Simulation summary

GeBiSbSe4 [Pm]
functional: HSE06
remark: doubtful: it includes the strain energy of another functional's geometry
energy of mixing from GeBi2Se4 and GeSb2Se4 in the R3m structure: 0.667 meV/atom